DFT results

r²SCAN on HSE06 geometries predicts that the Nb_{Zr}-F_{i} complex in monoclinic ZrO2 (charge +1, spin 1/2, about C1 symmetry, nucleus: O with 3 Zr at 2.07 to 2.17 Å and 1 O at 2.25 Å, 2.25 Å from the atom with the most spin) (remark: a lower, rearranged state exists) has a ¹⁷O nuclear quadrupole coupling e²Qq/h of -2.64 MHz and an integrated spin magnetization in the atom's Voronoi volume of 0.195 electrons.
PBEsol on HSE06 geometries gives Rh_{Al} in corundum (Al2O3) (charge +2, spin 1, about C1 symmetry, nucleus: O with 3 Al at 1.88 to 2.03 Å and 1 Rh at 1.94 Å, 1.94 Å from the atom with the most spin) (remark: the sign means little, as η is near 1) a ¹⁷O nuclear quadrupole coupling e²Qq/h of -4.81 MHz.
DD-PBE0 on HSE06 geometries predicts that the Ca_{Hf}-W_{Hf} complex in monoclinic HfO2 [P21/c, #14] (charge +1, spin 1/2, about C1 symmetry, nucleus: O with 3 Hf at 2.04 to 2.19 Å, 2.8 Å from the atom with the most spin) (remark: this charge is never the stable one; the sign means little, as η is near 1) has a ¹⁷O nuclear quadrupole coupling e²Qq/h of -1.40 MHz.
r²SCAN on HSE06 geometries gives the C_{O}-Si_{Hf} complex in HfZrO4 [Pc, #7] (polar orthorhombic phase, Hf and Zr in alternate (001) planes, charge -1, spin 1/2, on the O site with 2 Hf and 2 Zr at a mean 2.19 Å, about C1 symmetry, nucleus: O with 2 Zr at 2.12 to 2.26 Å and 2 Hf at 2.15 to 2.29 Å, 2.79 Å from the atom with the most spin) (remark: this charge is never the stable one) a ¹⁷O nuclear quadrupole coupling e²Qq/h of -1.07 MHz and an integrated spin magnetization in the atom's Voronoi volume of 0.029 electrons.
r²SCAN on HSE06 geometries predicts that Ni_{Hf} in zircon-type HfSiO4 (charge 0, spin 1, about C1 symmetry, nucleus: O with 1 Si at 1.61 Å, 1 Ni at 2.05 Å and 1 Hf at 2.21 Å, 2.05 Å from the atom with the most spin) has a ¹⁷O nuclear quadrupole coupling e²Qq/h of 3.16 MHz and an integrated spin magnetization in the atom's Voronoi volume of 0.039 electrons.